DFT results

We ran HSE06 on a freestanding sheet of Sb₂S₃ in R3̄m (1-layer-thick film) and found that its ionization energy is 6.1 eV.
When a sheet of HfSSe is calculated with HSE06, the ionization energy is 6.4 eV.
Measurements on the (110) surface of AlSb (F-43m) find an ionisation energy of 5.22 eV (single crystal, (110) face, 2e+17 carriers per cm³, 300 K, p-type, photoemission threshold). We ran r2SCAN on a (110) slab of cubic AlSb (11.0 Å thick film) and found that its ionization energy is 5.1 eV.
When a (112̄0) slab of ZnMgO₂ in P3m1 (6.6 Å thick film) is calculated with LDA, the ionization energy is 6.1 eV.
When a (112̄0) slab of ZnCd₂MgS₄ in P3m1 (10.0 Å thick film) is calculated with PBE, the ionization energy is 6.0 eV.
When a (010) slab of AlGaN₂ in Cm (7.9 Å thick film) is calculated with r2SCAN, the ionization energy is 6.0 eV.
We ran LDA on the (11-20) surface of CsICl2 in R-3m (6.0 Å film) and found that its ionization energy is 6.2 eV.
We ran LAK on a (100)-cut slab of Mg₂Ge₃O₈ (film thickness ~10 Å, plane indexed on the ordered lattice, Sn replacing the outermost Mg atoms) and found that its ionization energy is 6.3 eV.
We ran r2SCAN on the (100) surface of CdHgS2 in Pmn21 (6.3 Å film) and found that its ionization energy is 6.1 eV.
Measurements on CdSe (wurtzite, P63mc) find an ionisation energy of 6.62 eV ((110) face, photothreshold). When a (110) slab of zinc-blende CdSe in F4̄3m (6.5 Å thick film) is calculated with HSE06@PBE, the ionization energy is 6.2 eV.
We ran r2SCAN on a (311) slab of SrH₂ in Fm3̄m (10.6 Å thick film) and found that its ionization energy is 4.1 eV.
When a freestanding sheet of GeSb₂Te₄ in R3m (1-layer-thick film) is calculated with r2SCAN (remark: doubtful), the ionization energy is 4.7 eV.
When a (112̄0) slab of ZnHgSSe in R3m (6.1 Å thick film) is calculated with PBEsol, the ionization energy is 5.7 eV.
We ran r2SCAN on a freestanding sheet of BiSbTe₃ and found that its ionization energy is 5.4 eV.
Measurements on the (110) surface of GaAs (F-43m) find an ionisation energy of 5.56 eV ((110) face). When a (110) slab of zinc-blende GaAs in F4̄3m (10.2 Å thick film) is calculated with LDA, the ionization energy is 5.1 eV.
When the (110) surface of Ba2YNbO6 in Fm-3m (9.0 Å film) is calculated with HSE06@PBE, the ionization energy is 6.5 eV.
We ran HSEsol on a (112̄0) slab of Zn₄MgS₅ in R3m (3.9 Å thick film) and found that its ionization energy is 7.0 eV.
When a (010) slab of GaInPAs in Cm (6.2 Å thick film) is calculated with PBE, the ionization energy is 5.3 eV.
When a (112̄0) slab of TlScS₂ in P6₃/mmc (5.7 Å thick film) is calculated with PBE, the ionization energy is 4.4 eV.
When a (0001) slab of ilmenite SnMgO₃ (9.4 Å thick film) is calculated with HSE06@PBE, the ionization energy is 7.4 eV.
When a (112̄0) slab of BeMgO₂ in P3m1 (7.5 Å thick film) is calculated with PBE, the ionization energy is 5.3 eV.
When a freestanding sheet of WZnO₄ in C2/c (3-layer slab) is calculated with PBE, the ionization energy is 7.6 eV.
When a freestanding sheet of 4H-CdI₂ (1-layer-thick film) is calculated with PBEsol+D3(BJ), the ionization energy is 6.3 eV.
When a freestanding sheet of InSbSeSTe is calculated with HSEsol (remark: doubtful), the ionization energy is 6.2 eV.